Calculated properties

LiNbO3 (space group Pna21); DFT-LDA (remark: doubtful: it includes the strain energy of another functional's geometry); energy relative to the Pm-3m structure -161.9 meV/atom
tetragonal SrHfO3 (space group I4/mcm); DFT (PBE) (remark: doubtful: it includes the strain energy of another functional's geometry); energy relative to the Pm-3m structure -30.85 meV/atom
tetragonal SrTiO3 (space group P4mm); DFT-LDA; energy relative to the Pm-3m structure 0.09 meV/atom
cubic Na3SI (space group Pm-3m), geometry optimized from trigonal R32; HSE06 hybrid DFT (remark: doubtful: it includes the strain energy of another functional's geometry); energy relative to the Pm-3m structure -0.18 meV/atom
YAH (YAlO3); DFT-LDA; energy relative to the Pm-3m structure 0.47 meV/atom
PbZrO3 (space group Pnma); SevenNet-0 (machine-learned potential); energy relative to the Pm-3m structure -50.42 meV/atom
cubic PbTiO3 (space group Pm-3m), started as Pmmm; LAK (remark: doubtful: it includes the strain energy of another functional's geometry); energy relative to the Pm-3m structure -0.01 meV/atom
orthorhombic CsPbCl3 (space group Amm2); optB86b-vdW (remark: doubtful: it includes the strain energy of another functional's geometry); energy relative to the Pm-3m structure -14.23 meV/atom
hcp Si (space group P63/mmc); PET-OMAD-S (machine-learned potential) (remark: doubtful: it includes the strain energy of another functional's geometry); energy relative to the Pm-3m structure 137.3 meV/atom
cubic YF3 (space group Pm-3m), geometry optimized from trigonal R32; PET-OMat-S (machine-learned potential); energy relative to the Pm-3m structure -0.31 meV/atom
rhombohedral S (space group R-3m); DFT-LDA (remark: doubtful: it includes the strain energy of another functional's geometry); energy relative to the Pm-3m structure -4.66 meV/atom
tetragonal BaTiO3 (space group P4mm); DFT (PBE); energy relative to the Pm-3m structure -11.60 meV/atom